Calculated properties

PBE0-D3(BJ) on r2SCAN+rVV10 geometries gives the reaction Si-O + HCl → Si-Cl + H-O of one molecule with one Si-O bond in porous OSG low-k dielectric (SiCOH) with Si:CH3 = 3:2 (represented by Si27C18O45H54) (single site chosen for low product energy, bond length: 1.63 Å, attacked Si coordination: 3 O + 1 C, leaving O coordination: 2 Si, bond angle at that O: 151°) (remark: the glass is a bond-switching model) a theoretical gap of the cell at Γ (before the molecule comes) of 7.77 eV, a theoretical gap of the cell at Γ (with the molecule beside it, before it reacts) of 7.81 eV, a theoretical gap of the cell at Γ (at the transition state) of 6.98 eV and a theoretical gap of the cell at Γ (in the product) of 7.76 eV.